Computed values

At the DFT (LDA) level, Cu4NbMg [F-43m] shows an E_f of 0.06 eV/atom.